Calculated properties

C2H4 adsorbed on Ir(111) precovered with 3.9 C per nm², 1.03 nm² cell by rev-vdW-DF2 (remark: the search may have missed a lower arrangement of the layer) → shortest C-Ir distance (adsorbate C, surface Ir) 2.15 angstrom, r(C–H) within the adsorbate 1.10 angstrom, C–C bond length in the adsorbate 1.49 angstrom